DFT results

compound  symmetry  case  method  remark  result
Rb2LiRhCl6  P-3m1  (10-10) surface, 17.9 Å film  r²SCAN  -  E<sub>vac</sub> − E<sub>VBM</sub> 5.6 eV
HfZr<sub>2</sub>N<sub>3</sub>  P-3m1, trigonal  zirconium-site niobium (NbZr) (site 2 of 3), 25% Nb  r2SCAN+rVV10  -  electronic DOS in a window of about ±0.4 eV centered on the Fermi energy 0.318 states/eV per atom
vacancy-ordered double perovskite K<sub>2</sub>PtBr<sub>6</sub>(111)  -  18.3 Å film  r2SCAN+rVV10  -  conduction band minimum below the vacuum level 5.1 eV
beta-NiAl(110)  -  8.2 Å film  GGA-PBE  -  electronic DOS in a window of about ±0.2 eV centered on the Fermi energy 0.527 states/eV per atom
Ta3Nb  Cmmm  -  GGA-PBEsol  -  electronic DOS in a window of about ±0.2 eV centered on the Fermi energy 1.439 states/eV per atom; mean magnitude of the group velocity on the Fermi surface 4.479 10⁵ m/s
2H-WTe2  P63/mmc  sheet, 1 layer  DFT-LDA  -  E<sub>vac</sub> − E<sub>VBM</sub> 5.0 eV
ordered Cd<sub>0.2</sub>Hg<sub>0.8</sub>Te(100)  I-4m2, tetragonal  4.7 Å film  PBEsol+D3  -  conduction band minimum below the vacuum level 3.4 eV
Sc9B3InSn2  P-3m1  -  r²SCAN  -  E<sub>form</sub> -0.6 eV atom⁻¹
Ba<sub>2</sub>PdO<sub>3</sub>(100)  Immm, orthorhombic  7.7 Å film  r²SCAN  -  surface energy γ 1.0 J/m^2
ordered Si<sub>0.5</sub>Ge<sub>0.375</sub>Sn<sub>0.125</sub>  P3m1, trigonal  neutral silicon monovacancy (VSi) (site 4 of 4), 32-atom cell, from the pure elements  DFT-LDA  doubtful: it includes the strain energy of another functional's geometry  E<sub>form</sub> 2.5 eV
zinc-blende BP(110)  F-43m, cubic  20.8 Å film  HSE  -  E<sub>vac</sub> − E<sub>VBM</sub> 6.0 eV
Janus SnSSe  -  free-standing 2D crystal, 4 layers  PBE+D3(BJ)  -  calculated smallest valence-to-conduction band gap at the same k-point 0.838 eV